Simulation summary

Task: estimate the r2SCAN with HSE06 band edges result for La(Sr) in strontium gallium tantalate (space group I4/m) (under the most favorable growth conditions for the defect) (remark: further charges may be stable).
Answer: formation energy in the +1 charge state with the Fermi level at the valence band maximum -3.45 eV, formation energy in the 0 charge state with the Fermi level at the valence band maximum 1.42 eV and formation energy in the -1 charge state with the Fermi level at the valence band maximum 7.30 eV

Q: What does PBE0 give for a nearest-neighbor Ga(In)–O(i) pair in bixbyite indium(III) oxide?
A: The pair binding energy (positive = bound) for Ga(In)[0] + O(i)[2+] → (Ga(In)-O(i))[2+] is 0.62 eV, the pair binding energy (positive = bound) for Ga(In)[0] + O(i)[+] → (Ga(In)-O(i))[+] is 0.54 eV and the pair binding energy (positive = bound) for Ga(In)[0] + O(i)[0] → (Ga(In)-O(i))[0] is 0.45 eV.

Q: What does HSE06 give for O(Sb) in GaAlSb2 (space group R3m) (3a (0, 0, 0.12))?
A: The transition level ε(+/-) measured from the VBM is 0.66 eV and the transition level ε(+/-) measured down from the CBM is 0.39 eV.

Task: estimate the r2SCAN+rVV10 with HSE06 band edges result for Sn on Sb's site in CsSbPo2 (space group P21/c) (remark: further charges may be stable).
Answer: zero-phonon line energy E_ZPL for capture of an electron by the defect with charge 0 0.41 eV, lattice relaxation energy for electron capture by the 0 charge state 0.48 eV, mean phonon energy ħω for electron capture at q = 0 8 meV, lower limit of the Huang-Rhys parameter for electron capture at q = 0 64.0 and classical barrier for nonradiative electron capture in the 0 charge state 0.00 eV

Q: What does HSE06 give for the (0001) surface of InSiS3 (space group P-31m) (terminated by 3 S over Si, from the bulk band edges)?
A: The CBM depth below vacuum is 4.59 eV.

Task: estimate the r2SCAN+rVV10 with HSE06 band edges result for interstitial H in Ba5SnTe6 (space group C2/m).
Answer: transition level ε(+/-) measured from the VBM 1.12 eV and transition level ε(+/-) measured down from the CBM 1.18 eV

Task: estimate the r2SCAN result for dilute C(Si) in CoNiSi4 (space group P4/mmm) (remark: with a chemical potential of -0.32 eV for the replaced atom).
Answer: heat of solution with respect to the pure elemental solute 4.05 eV

Task: estimate the r2SCAN result for Sc6SiS5 (space group C2/m).
Answer: ΔE_f -1.92 eV atom⁻¹

Task: estimate the r2SCAN result for V(N)[0] in ZrTi2N4 (space group Cmcm) (4c site (0, 0.46, 0.25), under N-rich conditions).
Answer: formation energy of the unrelaxed defect 2.31 eV and ΔM_net 0.0 μB

Q: What does r2SCAN give for the (010) surface of Cd2ZnO3 (space group Imm2) (ending in Cd over O)?
A: The E_surf is 1.02 J/m².

Q: What does HSE06 give for V(O) in Bi2O2(TeO3) (space group Aem2) (4a (0, 0, 0.27)) (remark: further charges may be stable)?
A: The transition level ε(2+/0) measured from the VBM is 2.52 eV and the transition level ε(2+/0) measured down from the CBM is 0.63 eV.

Task: estimate the r2SCAN with HSE06 band edges result for O(F) in BaTaF7 (space group Pa-3) (24d site (0.1, 0.13, 0.77)).
Answer: emission FWHM at 300 K for electron capture in charge state 0 0.90 eV

Task: estimate the HSE06 result for a nearest-neighbor V(O)–H(i) pair in monoclinic hafnia (remark: at or just beyond a band edge in HSE06).
Answer: transition level ε(2-/3-) measured from the VBM 5.75 eV and transition level ε(2-/3-) measured down from the CBM -0.06 eV

Q: What does HSE06 give for Sb(Te) in ScVTe2O8 (space group P2_1/c) (crystallographic site 4e, x/a = 0.21, y/b = 0.66, z/c = 0.07)?
A: The transition level ε(+/-) measured from the VBM is 1.51 eV and the transition level ε(+/-) measured down from the CBM is 2.49 eV.

Q: What does r2SCAN give for a dilute Al solute in YMgAg (space group P-62m) (remark: it replaces Ag)?
A: The solution enthalpy at the solid solubility limit is 0.06 eV and the solute misfit volume is 1.2 Å³ per solute atom.

Q: What does r2SCAN give for the random-alloy phase of CuTiCoS4 (space group Fd-3m)?
A: The E_mix is 13.7 meV/atom, the alloy interaction parameter is 0.192 eV per shared site, the net spin magnetization is 0.00 μ_B/atom, the D_calc is 4.31 g/cm3 and the (V − V_Vegard)/V_Vegard is 0.8 %.